First-principles data

platinum sulfide (PtS<sub>2</sub>) [P-3m1], 2D form, N = 2 layers by r²SCAN+rVV10 (remark: doubtful: it includes the strain energy of another functional's geometry) → cleavage energy 0.29 J/m²
V2FeCo5N2 [Fmmm] by PBEsol → formation energy per atom -0.23 eV atom⁻¹
zirconium tantalum carbide (ZrTaC<sub>2</sub>) [R-3m], Hf-for-Ta substitution, site fraction 1/7 by PET-MAD-S 1.6 (machine-learned potential) → substitution energy E<sub>sub</sub> -0.83 eV
ordered Ge<sub>1.5</sub>Si<sub>1.5</sub>N<sub>4</sub> [Imm2], C-for-N substitution (site 4 of 4), site fraction 1/16 by r²SCAN (remark: doubtful) → total magnetic moment per cell 0.500 μB, maximum site-projected spin moment 0.140 μB
AlPO4 [I-4], under -1% of biaxial strain in the (001) plane by HSE03 → calculated largest E<sub>g</sub> near the Fermi energy 7.341 eV, calculated occupied-unoccupied gap 7.341 eV [observed: unstrained AlPO4 (phase not stated): optical gap 8.1 eV]
Cd<sub>2</sub>Hg<sub>2</sub>SeTe<sub>3</sub> [R3m] by Stillinger-Weber (force field) → frequency of the lowest Γ-point optical mode (negative values denote imaginary frequencies) 30.03 1/cm
Ba2PtAuAs2 [P-6m2] by SevenNet-0 (machine-learned potential) → compression modulus 57 GPa
Ba<sub>3</sub>NaO<sub>6</sub>Sb [R-3c] by PBE (remark: doubtful: it includes the strain energy of another functional's geometry) → formation energy per atom -2.23 eV atom⁻¹
AuInSn intermetallic [R-3m], (0001) slab, film thickness 22.9 Å by PBE+D3(BJ) → calculated energy gap 0.00 eV
hafnium nickel silicide (HfNiSi) [F-43m] by MACE-MPA-0 (machine-learned potential) → atomic volume 16.0 Å3/atom
NbW2MoS8 [P3m1], Bi substituting for W (site 1 of 2), 1 in 6 by LDA (remark: doubtful: it includes the strain energy of another functional's geometry) → substitution energy E<sub>sub</sub> 5.66 eV
tantalum niobium oxide (TaNbO<sub>5</sub>) [Cm], (010) slab, film thickness 7.7 Å by PBE → electron affinity (EA) 3.97 eV